| Formula | Space group | Case | Functional | Result |
|---|---|---|---|---|
| double perovskite MoMgSr2O6 | P2_1/c | T = 600 K | r2SCAN | upper cut-off frequency enclosing 50% of the integrated spectral thermal conductivity κ(ω) 98 cm-1; upper cut-off frequency enclosing 90% of the integrated spectral thermal conductivity κ(ω) 386 cm-1 |
| MoWTe3Se | P3m1 | T = 300 K | r2SCAN+rVV10 | κ_L ∥ a (within one 100 nm grain) 14 W/m-K; phonon thermal conductivity in the b direction inside one 100 nm grain 14 W/m-K; c-axis lattice thermal conductivity of a single 100 nm grain 0.33 W/m-K |
| YAlWO6 | P-31c | at 300 K | r2SCAN | phonon thermal conductivity along the a axis 7.3 W/m-K; LTC along the b-axis 7.3 W/m-K; LTC along the c-axis 5.5 W/m-K |
| Ga2ZnTe3S | P1 | - | HSE06 with spin–orbit coupling | thermopower S (undoped, best-conducting direction, 900 K) -349 μV K⁻¹; thermoelectric power of the undoped crystal along its second-best conducting axis at 900 K -404 μV K⁻¹; Seebeck coeff. (intrinsic, 3rd most conductive direction, 900 K) -682 μV K⁻¹ |